Computed values

With r²SCAN with a full core hole, we obtain for an O atom (neighbours Ga at 1.84 Å (which has 4 O), In at 2.08 Å (6 O), In at 2.23 Å (7 O), In at 2.37 Å (6 O)) in a-InGaO (In:Ga = 1:1) (defect-free, quenched sample 4, 1 eV broadening, energy scale calibrated to ZnO's measured peak) (remark: not checked against measurements; a learned potential made the glass) an oxygen K-edge photoabsorption cross section at peak 1 of 2 of 0.86 Mb and a peak absorption cross section at the oxygen K edge (2nd peak out of 2) of 1.01 Mb.